amorphous HfO$_2$ with 6.7×10¹⁴ OH/cm², reaction O-H* + Hf(NMe2)4 → O-Hf(NMe2)3* + HNMe2 (Hf(NMe2)4 = tetrakis(dimethylamido)hafnium) at a full inhibitor layer of (diethylamino)trimethylsilane (bound by SiMe3(NEt2) + H* → SiC3H9* + C4H11N; 2.5 per nm²), less one molecule per cell,, 1.19 nm² cell, gas at 10 Pa by transition-state theory on ωB97M-V//r2SCAN+rVV10 (remark: not checked against measurements; from a constrained structure, not a true saddle; one patch of a glass that a learned potential made; the top may be a constrained point on the way into the layer; with estimated vibrations) => Arrhenius activation energy of the reaction from the adsorbed state at 250 °C 0.20 eV, log10 k$_{fwd}$ (k$_{fwd}$ in s⁻¹, adsorbed reactant) at 250 °C 10.2, log10 of the reverse rate constant in s⁻¹ at 250 °C 9.3, log10 of the reaction probability per surface collision at 250 °C 0.0
cubic AlAs, $\mathrm{B_{As}}$, charge -2, no free-carrier scattering, 1e20 defects/cm³ by HSE06 (partly with r2SCAN force constants) + T-matrix and Boltzmann transport (remark: the same calculation in r2SCAN missed its lab check on dopants that give free carriers; the defect's scattering is probably a little low) => κ$_{lat}$ at 300 K with the defect modeled as a pure force-constant perturbation 68.1 W m-1 K-1
fragmentation of gaseous GeBr⁺ to Ge⁺ and neutral Br by ωB97M-V//ωB97X-D3(BJ) (remark: not checked against measurements) => dissociation energy at 0 K 3.83 eV
bare TiN(100), reaction Ru(PhEt)(Et-chd) → Ru(PhEt)* + Et-chd* (Ru(PhEt)(Et-chd) = (1-ethyl-1,4-cyclohexadiene)(ethylbenzene)ruthenium) at a full inhibitor layer of 3-hexyne (bound by hexyne → C6H9* + ½ H2; 2.8 per nm²), less one molecule per cell,, 1.78 nm² cell by optB88-vdW//r2SCAN+rVV10 (remark: not checked against measurements; a spectator ligand has slipped on or left its metal; from a constrained structure, not a true saddle) => apparent barrier (transition state vs. separated reactants) 0.96 eV, E$_a$ from the adsorbed state 2.19 eV, ΔE$_{TS}$ = E$_{TS}$(with inhibitor) − E$_{TS}$(without inhibitor), best site on each surface 0.99 eV
Cu (110), bare, reaction HfCl4 → HfCl3* + Cl*, 1.08 nm² cell, gas at 10 Pa by transition-state theory on optB88-vdW//r2SCAN+rVV10 (remark: r2SCAN+rVV10 missed its lab check on sticking probabilities; the product can fall back, so it assumes a further step that takes 1 s; the saddle may be that of another motion) => base-10 logarithm of the per-site net rate in s⁻¹ at 150 °C, assuming no competing reactions -3.5, base-10 logarithm of the per-site net rate in s⁻¹ at 250 °C, assuming no competing reactions -2.6, base-10 logarithm of the per-site net rate in s⁻¹ at 350 °C, assuming no competing reactions -2.3, base-10 logarithm of the per-site net rate in s⁻¹ at 450 °C, assuming no competing reactions -3.4
cleavage of the Si–Si bond in the Si cluster model Si(OH)$_3$-SiH$_3$ by aqueous H$_2$F$_3$⁻, 3 further explicit waters, etchant at 1 mol/L, associative path by ωB97M-V/SMD//B3LYP-D4 (remark: this method missed its lab check) => Gibbs free energy barrier at 25 °C (largest rise from the reactants or any preceding minimum) 50.9 kJ mol⁻¹, base-10 logarithm of the per-bond Eyring rate in s⁻¹ at 25 °C and an etchant concentration of 1 mol L⁻¹ 3.9, log_10 of the second-order transition-state theory rate constant per bond in M⁻¹ s⁻¹ (25 °C, dilute limit) 3.9
hydroxylated monoclinic ZrO$_2$ (-111) surface with a bridging OH density of 4.5 nm⁻², tetrakis(dimethylamido)zirconium adsorbed on a full inhibitor layer of (dimethylamino)trimethylsilane (bound by SiMe3(NMe2) + H* → SiC3H9* + C2H7N; 3.0 per nm²), less one molecule per cell,, 1.33 nm² cell, gas at 10 Pa by transition-state theory on optB88-vdW//r2SCAN+rVV10 (remark: not checked against measurements; with estimated vibrations) => log10 θ$_{eq}$ of the intact molecule at 250 °C, neglecting reactions -8.1
SiGe (F-43m) with Sn on 3.12% of the Si sites (7.3×10²⁰ cm⁻³), ordered alloy, periodic array of neutral dopants, at the undoped r2SCAN lattice, no spin-orbit coupling by TASK on r2SCAN geometries (remark: not checked against measurements) => energy shift of the top of the valence band on doping, with the cores of the host atoms lined up 0.036 eV, remaining spectral weight at the top of the valence band 98 %, fraction of the valence band edge state on tin 3.2 %, CBM shift upon doping, with host-core alignment -0.004 eV, Bloch character retained by the conduction band edge 95 %, CBM weight on Sn 1.5 %
the gas-phase reaction SnH3F → SnH2F + H by a collision-limit estimate on ωB97M(2)//PBE0-D3(BJ) (remark: not checked against measurements) => log10 of an upper bound on the high-pressure rate constant in s⁻¹ at 200 °C -17.8, log10 of an upper bound on the high-pressure rate constant in s⁻¹ at 300 °C -11.7, log10 of an upper bound on the high-pressure rate constant in s⁻¹ at 400 °C -7.4
elementary step NH$_3$* + Br* ⟶ NH$_2$* + HBr* on Br-precovered Mo(110) at 3.6 Br per nm², 1.12 nm² cell by harmonic transition-state theory on r2SCAN+rVV10//rev-vdW-DF2 (remark: the same calculation in rev-vdW-DF2 missed its lab check on clean surfaces' barriers) => log₁₀(k$_1$/s⁻¹), forward step, per site with θ = 1 for each adsorbed reactant, T = 200 °C -6.5, log₁₀(k$_1$/s⁻¹), forward step, per site with θ = 1 for each adsorbed reactant, T = 300 °C -3.2, log₁₀(k$_1$/s⁻¹), forward step, per site with θ = 1 for each adsorbed reactant, T = 400 °C -0.9, log10 of the reverse rate coefficient in s⁻¹ per surface site at 300 °C, for unit coverages of the reacting species 10.3
the first transition state in the aqueous oxidation of the Si-Si bond of SiH2(OH)-Si(SiH3)2GeH3 (a cluster model of SiGe) by HO2⁻, 3 further explicit waters, etchant at 1 mol/L, multistep oxidation; at this point: Si-O forms by B3LYP-D4/C-PCM => Si-Si bond distance (bond to the leaving group) 2.353 Å, absolute value of the imaginary frequency 53 cm-1, Si···O distance for the bond being formed 2.274 Å, angle between the incoming and leaving groups at the reaction center 81 deg
AbA BcB-stacked WS$_2$ bilayer at 0° twist, sites lettered from the bottom, anions in capitals by rev-vdW-DF2 (remark: not checked against measurements) => calculated band gap 1.42 eV
Sn–Os pair (neutral atoms, isolated), lowest electronic state found, relative to the separate atoms by scalar-relativistic LDA (remark: not checked against measurements) => interatomic potential energy U(r) at r = 0.4 Å 8296.8 eV, interatomic potential energy U(r) at r = 0.45 Å 5745.0 eV, interatomic potential energy U(r) at r = 0.5 Å 4107.5 eV, interatomic potential energy U(r) at r = 0.6 Å 2249.1 eV, interatomic potential energy U(r) at r = 0.7 Å 1285.3 eV, interatomic potential energy U(r) at r = 0.8 Å 753.4 eV
third intermediate in the aqueous cleavage of the Si-N bond of Si(NH2)2F-NHSiH3 (a cluster model of silicon nitride) by HF2⁻ with NH4⁺, 3 further explicit waters, etchant at 1 mol/L, its parts already together, associative path; at this point: adduct by ωB97M-V/SMD//B3LYP-D4 => Wiberg bond index of the Si–N bond to the leaving group 0.65, charge of the central Si in Knizia's intrinsic atomic orbital scheme 1.88 e, intrinsic atomic orbital (IAO) charge of the departing nitrogen -1.20 e
zinc-blende GaP, $\mathrm{H_{i}}$, charge 0, spin 1/2, about C3v symmetry, nucleus: H with 1 P at 1.50 Å, part of the defect, 4.13 Å from the atom with the most spin by HSE06 hybrid DFT (remark: this charge is never the stable one) => ¹H isotropic hyperfine coupling constant 408 MHz, electron–nuclear dipolar coupling A$_{dip}$ of ¹H (A∥ = A$_{iso}$ + 2A_dip) 0.65 MHz, net spin within the atom's Voronoi cell 0.201 electrons, s-orbital spin population in the atom's PAW sphere 0.104 electrons, p-projected spin magnetization within the atom's PAW sphere -0.001 electrons
vacancy-compensated Ba-doped HfO$_2$ in the antipolar Pbca structure, 3.12% Ba on cation sites, 1.56% V_O on O sites, clamped to the polar phase's (111) plane at 0% biaxial strain, in its own lowest orientation, one quasi-random Hf31BaO63 cell by r2SCAN meta-GGA (remark: not checked against measurements) => shortest axis of the pseudocubic unit cell 5.026 Å, median of the three pseudocubic lattice parameters 5.095 Å, longest pseudocubic lattice parameter 5.261 Å
NH$_3$ adlayer on the Al-terminated RuAl(100) surface, 1.07 nm² cell by optB88-vdW//rev-vdW-DF2 (remark: not checked against measurements; the program warned about an electronic state) => coverage-averaged adsorption energy at 5.6/nm², per adsorbate, negative when stable -0.77 eV, coverage-averaged adsorption energy at 7.4/nm², per adsorbate, negative when stable -0.65 eV
the gas-phase dissociative ionization e⁻ + SnMe(SiH3) → Sn(SiH3)⁺ + CH3 + 2 e⁻ by PBE0-D3(BJ)//ωB97X-D3(BJ) (remark: not checked against measurements) => thermochemical threshold E$_{th}$(0 K) 9.39 eV
fluorinated m-ZrO$_2$(-111), F areal density 18.0 × 10¹⁴ cm⁻², reaction Zr* + 4 F* + 2 C2H6(g) → Zr vacancy + ZrF2(C2H5)2(g) + 2 HF(g) at a top Zr atom (originally bonded to already come out onto the surface, 6.4 Å from its site, and has 6 F), in a rebuilt form of the surface, 1.33 nm² cell by ωB97M-V//r2SCAN+rVV10 (remark: r2SCAN+rVV10 missed its lab check on which materials etch; the surface has many rebuilt forms, and lower ones may exist; the surface is metastable, as it has a lower form) => overall ΔE per removed atom 7.46 eV
Al$_{0.25}$Ga$_{0.75}$As/GaAs(001) with the Al$_{0.25}$Ga$_{0.75}$As coherently strained to the substrate, Ga atom (bonded to 4 As at 2.46 Å; 6.4 Å into the Al0.25Ga0.75As from the interface) in a stack by PBEsol ΔSCF on HSE06 geometries (remark: atoms' shifts narrowly missed their lab check; one small model of the interface; the alloy is an ordered stand-in; includes this model's interface dipole) => Ga 2p binding energy shift relative to the average inside the GaAs layer 0.04 eV, initial-state ΔBE(Ga 2p) vs. mean line in the GaAs interior 0.02 eV, final-state contribution to the Ga 2p core-level shift relative to the mean line inside the GaAs 0.02 eV
missing O atom near the interface of amorphous HfO$_2$ with amorphous InGa$_3$Zn$_2$O$_8$, 5.5 Å into the amorphous HfO2 from interface 2, total charge 0, reaction: the O vacancy + H2 → 2 H on its cations by RPBE (remark: one path at one site in one model; the start was held apart, and is no minimum; the H2 is bound to the site; may include a change elsewhere in the stack; more than one step, with one saddle converged; a lower spin state wasn't relaxed; not checked against measurements) => forward activation energy 0.18 eV
the reaction Pt(CH3)(cod)* → Pt(CH3)* + cod* on Si-terminated PtSi(011) (axes b < a < c), cod: 1,5-cyclooctadiene by rev-vdW-DF2 (remark: this method missed its lab check; a much lower path may exist; DFT didn't follow the whole path) => E$_a$ from the adsorbed reactant 1.38 eV
diamond (C), $\mathrm{v_{C}}$, charge -2, spin 1, about C3v symmetry, nucleus: C with 4 C at 1.49 to 1.55 Å, 1.49 Å from the atom with the most spin, mean of 3 alike by r2SCAN on HSE06 geometries (remark: in a test radical the isotropic part was over 25% off the all-electron value) => isotropic ¹³C hyperfine coupling constant -10.2 MHz, b(¹³C) (where A∥ = a + 2b) 0.70 MHz
wurtzite ZnO co-doped with Li (25% of cation sites) and Ga (25% of cation sites), stress-free, one quasi-random Zn24Li12Ga12O48 cell by r2SCAN+rVV10 => average Born effective charge of Zn perpendicular to the c axis 2.02 e, mean Z*$_{zz}$ of Zn (z ∥ c) 2.08 e, average Born effective charge of Li perpendicular to the c axis 1.03 e, mean Z*$_{zz}$ of Li (z ∥ c) 1.05 e, average Born effective charge of Ga perpendicular to the c axis 2.72 e, mean Z*$_{zz}$ of Ga (z ∥ c) 2.81 e
3C-SiC [F-43m], $\mathrm{Co_{Si}}$, in its lowest form at each charge by r2SCAN meta-GGA (remark: not checked against measurements) => ΔV$_{rel}$ (q = +1, E$_F$ = E$_V$) -0.3 Å³, relaxation volume for q = +1, E$_F$ at the CBM -0.8 Å³, dΔE_f/dε for (001) in-plane biaxial strain (positive in tension), q = +1, ε$_F$ = 0 at the VBM 6 meV/%, strain sensitivity of the charged-state formation energy at the VBM, q = +1, uniaxial tensile stress along [110], signed per unit tensile strain 3 meV/%
breaking of the Ti-O bond in a cluster model of TiO$_2$, Ti(OH)$_2$F-OTi(OH)$_3$, on reaction with H$_3$PO$_4$ in the aqueous phase, 3 further explicit waters, etchant at 1 mol/L, an alternative to the lowest path found, a path on which the metal first binds the new group by ωB97M-V/SMD//B3LYP-D4 (remark: this method missed its lab check; rough, as a constrained structure stands in for a saddle; the metal has fewer neighbors than in many solids, so may react far more easily than its film; the metal may hold too few waters; ωB97M-V's barriers on metals are below measured ones; forms with a further bridge, which can be much lower, were left out) => Gibbs free energy barrier at 25 °C (largest rise from the reactants or any preceding minimum) 57.0 kJ mol⁻¹
non-crystalline In–Ga–Zn oxide with [In]:[Ga]:[Zn] = 3:1:2, O atom (bonded to 1 In, 1 Ga and 2 Zn at 1.93 to 2.25 Å), defect-free, quenched sample 6 by LAK on r2SCAN geometries (remark: such values missed their lab check; a learned potential made the glass) => C_Q(¹⁷O) 1.50 MHz
a-InGaZnO$_4$ (cooling rate 270 K/ps), Ga atom (bonded to 4 O at 1.78 to 1.90 Å), defect-free, quenched sample 8 by HSE06 on r2SCAN geometries (remark: such values missed their lab check; a learned potential made the glass) => ⁷¹Ga quadrupolar coupling constant C_Q 25.6 MHz
non-crystalline In–Ga–Zn oxide with [In]:[Ga]:[Zn] = 10:1:1, O atom (bonded to 2 In and 1 Ga at 1.90 to 2.17 Å), defect-free, quenched sample 2 by r2SCAN with semicore states (remark: such values missed their lab check; a learned potential made the glass) => C_Q(¹⁷O) 4.44 MHz
NbAl3 [I4/mmm], (110) surface, D022 structure, 16.3 Å slab, relaxed in the 1×1 cell, cut between atomic planes 1.35 Å apart, with Al outermost on one side and Nb and Al on the other, on the side cut with Nb and Al outermost, for the outermost Al atom by r2SCAN meta-GGA (remark: r2SCAN probably overstates the clean faces' magnetism) => outward relaxation relative to the bulk-terminated position 1.35 Å, in-plane displacement from the bulk position 2.58 Å, QTAIM atomic charge 0.07 e, nearest-neighbour Al-Al distance 2.641 Å
Nb/N co-substituted tetragonal HfO$_2$ of space group P42/nmc, with Nb on 12.5% of cation sites and N on 6.25% of anion sites, stress-free, one quasi-random Hf28Nb4O60N4 cell by DFT-LDA (remark: not checked against measurements) => shortest axis of the pseudocubic unit cell 5.005 Å, median of the three pseudocubic lattice parameters 5.005 Å, longest pseudocubic lattice parameter 5.124 Å
CsCl-type AgCd, r2SCAN structure by r2SCAN meta-GGA (remark: the lattice has imaginary phonons at 295 K in one or more functionals) => areal ballistic conductance for transport normal to the (001) plane 0.829 ×10¹⁵ S/m², areal ballistic conductance for transport normal to the (110) plane 0.805 ×10¹⁵ S/m², areal ballistic conductance for transport normal to the (111) plane 0.855 ×10¹⁵ S/m²